First-principles data

ωB97M-V/C-PCM//B3LYP-D4 predicts that the cleavage of the Ge–Ge bond in GeH2(GeH3)-GeH3 (Ge cluster model) by F⁻ in aqueous solution (2 more waters included explicitly, 1 mol dm⁻³ etchant, proceeds directly with no adduct) (remark: this method missed its lab check; no saddle was found, so a constrained structure stands in for it) has a Gibbs energy of the second transition state relative to the separated reactants (Ge-O forms, 25 °C) of 132.1 kJ/mol.
HSE06 hybrid DFT gives an O vacancy with added H near the interface of orthorhombic Hf0.5Zr0.5O2(100) on amorphous SiO2 (0.6 Å into the amorphous SiO2 from interface 1) (remark: one site in one model) a net spin moment (charge state +1) of 0.00 μB, a length of the H atom's shortest bond, to Si (charge state +1) of 1.468 Å and an intrinsic atomic orbital (IAO) charge of the H atom (charge state +1) of -0.20 e.
optB86b-vdW on r2SCAN geometries gives an Y atom occupying a Nb lattice site in Nb4N3 (I4/mmm) (lowest-energy inequivalent site, rich limits bounded by the elemental phases or spontaneous vacancy formation, competing compounds not considered) (remark: not checked against measurements) a solution energy (Nb-rich, Y from bulk Y) of -0.48 eV and a solution energy (N-rich, Y from bulk Y) of -2.49 eV.
r2SCAN+rVV10 predicts that a tetragonal P4mm PbZr0.5Ti0.5O3(001) ferroelectric capacitor with Pd(001) electrodes under short-circuit boundary conditions (16 cation planes thick, ending in (Zr,Ti)O2 below and PbO above, ordered alloy, fcc Pd strained to fit the film, single domain, polarized away from the top interface, planes counted from the interface that the polarization points away from) (remark: not checked against measurements; an interface reacted) has an out-of-plane polar cation-anion offset in cation plane 1 of 0.80 Å, an out-of-plane polar cation-anion offset in cation plane 2 of 0.34 Å, an out-of-plane polar cation-anion offset in cation plane 3 of 0.41 Å, an out-of-plane polar cation-anion offset in cation plane 4 of 0.31 Å, an out-of-plane polar cation-anion offset in cation plane 5 of 0.42 Å and an out-of-plane polar cation-anion offset in cation plane 6 of 0.31 Å.
PBEsol ΔSCF on r2SCAN+rVV10 geometries gives an O atom (in C7H12HfNO; bonded to H and Hf, and to Hf of the surface) of the adsorbed product of the step O-Hf(C5H5)(NMe2)2* + H2O → O-Hf(C5H5)(NMe2)(OH)* + HNMe2 (earlier: HfCp(NMe2)3 binds at O-H and loses NMe2 as HNMe2) on am-HfO2 with a surface OH concentration of 6.7 per nm² (at a coverage of 0.84/nm²) (remark: its lab check passed, but had no case like this; one small patch, and a learned potential made the glass; the product may have lower forms) a core-level O 1s binding energy (from the vacuum level of the adsorbate-free surface, calibrated to one measured line) of 536.36 eV and a core-level O 1s binding-energy shift (relative to the substrate's own line) of 1.85 eV.
PBE0-D3(BJ)//ωB97X-D3(BJ) gives the gas-phase ligand exchange Ni(CH2CHCH2)Cp + In(CH3)3 → Ni(CH3)Cp + In(CH2CHCH2)(CH3)2 (remark: not checked against measurements; the saddle lies below the separated products; part of the path wasn't followed, so the barrier may be higher) an activation enthalpy at 298 K (from separated reactants, singlet path) of 70.1 kJ/mol.
RPBE on r2SCAN geometries gives La on Pt's site at the top of the slip by 1/6[11-2] on (111) in Pt (Fm-3m) (remark: not checked against measurements) a segregation energy (on the site nearest the fault plane, negative if bound) of -0.454 eV.
PBE0-D3(BJ)//ωB97X-D3(BJ) predicts that the WOF4···SiH2Cl2 precursor complex on the gas-phase silylation pathway to WO(SiHCl2)F3 + HF (S = 0) (remark: not checked against measurements) has an enthalpy at 298 K relative to the separated reactants of -24.5 kJ/mol.
r2SCAN+rVV10 predicts that Be/Si co-doped zinc-blende GaN (4.17% Be and 4.17% Si, as fractions of cation sites) (zero pressure, one Ga44Be2Si2N48 SQS) has a mean Bader charge of Ga of 1.65 e, a mean Bader charge of Si of 3.14 e, a mean Bader charge of Be of 1.73 e and a mean Bader charge of N of -1.72 e.
RPBE//rev-vdW-DF2 gives the decomposition of HF* to F* and H* on Si-terminated ZrSi2(021) (c < a < b) an activation barrier from the adsorbed reactant of 0.05 eV and an energy of the transition state relative to the gas-phase reactant of -0.09 eV.
ωB97M-V/SMD//B3LYP-D4 gives the aqueous cleavage of the Si-P bond of Si(OH)3-PH2 (a cluster model of phosphorus-doped silicon) by F⁻ (3 further explicit waters, etchant at 1 mol/L, associative path) (remark: this method missed its lab check) a Gibbs energy of the reactant complex relative to the separated reactants (25 °C) of 11.5 kJ/mol, a Gibbs energy of the first transition state relative to the separated reactants (Si-F forms, 25 °C) of 34.0 kJ/mol, a Gibbs energy of the first intermediate relative to the separated reactants (adduct, 25 °C) of 24.9 kJ/mol, a Gibbs energy of the second transition state relative to the separated reactants (Si-P breaks, 25 °C) of 32.7 kJ/mol, a Gibbs energy of the second intermediate relative to the separated reactants (with the bond broken and a new group on the center, 25 °C) of 7.9 kJ/mol and a Gibbs energy of the third transition state relative to the separated reactants (H transfer, 25 °C) of 14.2 kJ/mol.
harmonic transition-state theory on r2SCAN+rVV10//rev-vdW-DF2 predicts that CH3OH* → CH3O* + H* on Mo(110) precovered with 1.7 C6H6/nm² (simulation cell of 1.75 nm² in the surface plane) (remark: the same calculation in rev-vdW-DF2 missed its lab check on clean surfaces' barriers) has a log10 of the forward rate constant in s⁻¹ (200 °C) of 11.1, a log10 of the forward rate constant in s⁻¹ (300 °C) of 11.4, a log10 of the forward rate constant in s⁻¹ (400 °C) of 11.6 and a log10 of the backward rate constant in s⁻¹ (300 °C, per site at unit coverages) of -3.5.
ωB97M-V//ωB97X-D3(BJ) gives the gas-phase abstraction MoOCl3 + SiCl3 → MoOCl2 + SiCl4 (remark: this method missed its lab check on transition metals' reaction enthalpies) a reaction enthalpy at 298 K of -151.6 kJ/mol, a Gibbs energy of reaction at 100 °C and 1 bar of -141.9 kJ/mol, a Gibbs energy of reaction at 200 °C and 1 bar of -139.7 kJ/mol, a Gibbs energy of reaction at 300 °C and 1 bar of -137.4 kJ/mol and a Gibbs energy of reaction at 400 °C and 1 bar of -135.2 kJ/mol.
HSE06 on r2SCAN+rVV10 geometries predicts that Sc-doped, O-deficient tetragonal HfO2 (P42/nmc) with Sc on 6.25% of cation sites and compensating vacancies on 1.56% of O sites (epitaxially strained to the (111) plane of the polar phase at +2% biaxial strain, in its own lowest-energy orientation, single Hf30Sc2O63 SQS) (remark: not checked against measurements; the tetragonal cell is distorted, and is tetragonal only on average) has a highest filled level relative to the polar Pca21 film's (aligned at the anions) of -0.02 eV and a lowest empty level relative to the polar Pca21 film's (aligned at the anions) of 0.51 eV.
ωB97X-D3(BJ) predicts that an intermediate of the gas-phase protolysis IrCl(CO)3 + CH3CH(CH3)OH → Ir(CH3CH(CH3)O)(CO)3 + HCl (singlet, whose only reacting bonds are the old H-O and the new Ir-O, off the path) has a Ir-Cl distance (bond that the reaction breaks) of 3.58 Å, a Ir-Cl Mayer bond order (bond that the reaction breaks) of 0.03, a H-O distance (bond that the reaction breaks) of 1.03 Å, a H-O Mayer bond order (bond that the reaction breaks) of 0.73, a Ir-O distance (bond that the reaction forms) of 2.08 Å and a Ir-O Mayer bond order (bond that the reaction forms) of 0.43.
HSE06 (partly with r2SCAN force constants) + T-matrix and Boltzmann transport gives a vacancy on Se's site in zinc-blende ZnSe (N_defect = 1e20 cm^-3, charge state +2, free-carrier scattering omitted) (remark: the same calculation in r2SCAN missed its lab check on dopants that give free carriers; the defect's scattering is probably a little low; a lower structure may have been missed; this charge state may not be the stable one) a lattice thermal conductivity at 300 K (free paths limited by boundaries to 20 nm) of 2.84 W/(m K), a lattice thermal conductivity at 300 K (free paths limited by boundaries to 100 nm) of 4.56 W/(m K) and a lattice thermal conductivity at 300 K (free paths limited by boundaries to 1000 nm) of 6.76 W/(m K).
r2SCAN+rVV10 gives SiH2(NHtBu)2 adsorbed on Ge(100)-(2×1), with one OH and one H on each dimer, and every OH on the same side of the row (coverage 0.39 × 10¹⁴ cm⁻², molecular state) (remark: at best metastable, as a reacted form is lower in r2SCAN+rVV10) a net Bader charge on the adsorbate of 0.06 e and a vacuum level shift on adsorption of -0.09 eV.
HSE06 hybrid DFT gives a Mn atom occupying a B lattice site in Al7BN8 (Cm) (ordered alloy) (remark: this method missed its lab check on levels) a zero phonon line (electron capture at charge 0) of 3.19 eV, a relaxation energy (electron capture at charge 0) of 0.88 eV, a mean phonon energy (electron capture at charge 0) of 86 meV, a lower bound on the Huang Rhys factor (electron capture at charge 0) of 10.2, a classical barrier to nonradiative capture (electron capture at charge 0) of 1.51 eV and an emission peak if radiative (electron capture at charge 0) of 2.31 eV.
RPBE gives C diffusion along the Σ9 (221)[1-10] symmetric tilt grain boundary in fcc Ag (remark: the same calculation in r2SCAN missed its lab check) an activation energy including any defect formation (along [1-10]) of 0.18 eV, an activation energy including any defect formation (along [11-4]) of 0.59 eV, an activation energy in the easiest direction minus the bulk's of -0.53 eV and an activation energy in the easiest direction minus the bulk's, plus the segregation energy of -0.65 eV.
r2SCAN+rVV10 predicts that the band of the bend of IrH bonded to 9 Ir (the lower in wavenumber of 2 such; 3 modes per cell) at the reacting site after the step H2 → H* + H* (H2 dissociates at a bond to H) on bare Ir(111) surface (lateral cell size 1.0 nm²) (remark: such values missed their lab check in r2SCAN+rVV10; the product may have lower forms) has a harmonic wavenumber (intensity-weighted mean) of 400 cm-1 and a harmonic wavenumber with D in place of H of 284 cm-1.
B3LYP-D4/C-PCM gives Si-C bond cleavage of the Si(OH)3-C2H5 cluster by the HF2⁻ anion in aqueous solution (pristine or plasma-exposed low-k film model) (3 additional explicit H₂O, etchant at 1 mol L⁻¹, associative reaction path) (remark: this method missed its lab check) a Gibbs energy rise at 25 °C (between the two points that set ωB97M-V's barrier) of 185.4 kJ/mol.
r2SCAN+rVV10 predicts that a BaTiO3-based perovskite alloy with 2 Bi on the Ba sublattice and 2 Sc on the Ti sublattice per 8 formula units (solid solution modeled by a single SQS, zero applied stress, Cm space group, a ≤ b ≤ c in pseudocubic notation) (remark: not checked against measurements) has a lattice constant a of 3.989 Å, a lattice constant b of 3.989 Å, a lattice constant c of 4.155 Å, a volume per formula unit of 66.13 Å³, a mean bond angle at the anions that join octahedra of 169.8 degrees and a largest deviation of a cell angle from 90° of 0.3 degrees.
LAK on r2SCAN geometries gives bulk InP (F-43m) in which Ca substitutes for 6.25% of the In (N_Ca = 1.2×10²¹ cm⁻³) (neutral dopant repeated periodically, cell clamped at the dopant-free r2SCAN+rVV10 lattice, SO coupling ignored) (remark: not checked against measurements) a Fermi level below the valence band edge (undoped host with as many holes in rigid bands) of 0.258 eV and a density of states at the Fermi level (undoped host with as many holes in rigid bands) of 7.5e+21 per eV per cm³.
ωB97M-V/C-PCM//B3LYP-D4 predicts that neutral-water cleavage of the Si-Si bond in SiH3-SiH3, a cluster model for silicon, in the aqueous phase (microsolvated by 6 additional waters, in pure water, associative channel) (remark: this method missed its lab check; the change with temperature is unreliable) has a log10 of the Eyring rate per bond in s⁻¹ (80 °C, in pure water) of -7.4 and a log10 of the Eyring rate per bond in s⁻¹ (160 °C, in pure water) of -5.2.
r2SCAN+rVV10//rev-vdW-DF2 gives solid La(C5H4SiMe3)3 (C5H4SiMe3 has SMILES C[Si](C)(C)c1cc[cH-]c1) (molecular crystal, space group Pbca, Z = 8) (remark: the same calculation in rev-vdW-DF2 missed its lab check on differences between like compounds) a static sublimation energy (no vibrations) of 147.1 kJ/mol and a sublimation enthalpy at 298 K (estimated as the static energy minus 2RT) of 142.1 kJ/mol.
r2SCAN meta-GGA predicts that Zn substituting for Al at the Σ3 (111)[1-10] symmetric tilt grain boundary in CsCl-type NiAl (1.76 solute atoms per nm²) (remark: the solute's site lies off the boundary plane) has a shortest Zn-Ni distance of 2.37 Å, a shortest Zn-Al distance of 2.80 Å, a Bader charge of the Zn solute of 0.14 e and an expansion normal to the boundary, relative to the clean one of -0.01 Å.
HSE06 ΔSCF on r2SCAN+rVV10 geometries predicts that an O atom (bonded to C, and to Zr of the surface; accepting an H bond from O) of intact adsorbed CF3COOH on hydroxylated monoclinic ZrO2(-111), with 4.5 bridging OH per nm² (coverage 0.75 per nm²) (remark: its lab check passed, but had no case like this; at best metastable, as a reacted form is lower; a bond of the surface opens) has a core-level O 1s binding energy (from the vacuum level of the adsorbate-free surface, calibrated to one measured line) of 536.07 eV and a core-level O 1s binding-energy shift (relative to the substrate's own line) of 1.43 eV.
HSE06 hybrid DFT gives a Mg atom occupying an Al lattice site in wurtzite AlN (P63mc) (spin magnetic moments of 1 and 0 μB in charge states 0 and -1, respectively) (remark: from an extrapolated curve; such barriers missed their lab check, and real ones can be far lower) a classical capture barrier from the configuration-coordinate curves (hole capture at charge -1) of 0.00 eV and a Marcus capture barrier (hole capture at charge -1) of 0.00 eV.
r2SCAN meta-GGA gives Zn on Hf's site near the interface of amorphous HfO2 on amorphous InGaZn4O7 (1.7 Å into the amorphous HfO2 from interface 1, at a site bonded to 7 O) (remark: one site in one model; shallow levels aren't counted; includes a wider rearrangement of the stack) a stable charge with the Fermi level at the VBM of amorphous InGaZn4O7 of -1 e and a stable charge with the Fermi level at the CBM of amorphous InGaZn4O7 of -2 e.
LAK on r2SCAN geometries gives an O atom (bonded to 1 In, 1 Ga and 1 Zn; 3.67 Å from the defect) at an O vacancy holding one H (charge +1; as H on metal; the missing O was bonded to 1 In, 1 Ga and 1 Zn; nearest metals Ga at 1.8 Å, Zn at 1.9 Å, In at 2.3 Å, Ga at 3.2 Å and Ga at 3.5 Å) in amorphous In-Ga-Zn oxide (In:Ga:Zn = 3:2:1) (remark: such values missed their lab check; a learned potential made the glass) a quadrupole coupling C_Q of ¹⁷O of 4.83 MHz.
DD-PBE0 on HSE06 geometries gives a B atom occupying a Si lattice site adjacent to an O vacancy in zircon-type HfSiO4 (charge 0, spin 1/2, about Cs symmetry, nucleus: Hf with 8 O at 2.12 to 2.29 Å, 6.58 Å from the atom with the most spin) (remark: hardly checked against measurements for such a metal; the orbital term is left out, and may be large; the isotropic part lacks core polarization) an isotropic ¹⁷⁷Hf hyperfine coupling a of 17.4 MHz and an axial ¹⁷⁷Hf hyperfine coupling b (A∥ = a + 2b) of 0.61 MHz.
r2SCAN on r2SCAN+rVV10 geometries gives a surface Zn atom (bonded to 3 O, and to I of the adsorbate; level with the adsorbate-free surface's top heavy atom) beside reacted SiH2I2 (split into H2ISi (on O and Zn) and I (on Zn)) on clean (10-10) surface of wurtzite ZnO (at a coverage of 0.75/nm²) (remark: other products may be lower) a Bader charge of Zn (ground state) of 1.21 e and a Bader charge of Zn (with the core hole, counting its charge) of 1.73 e.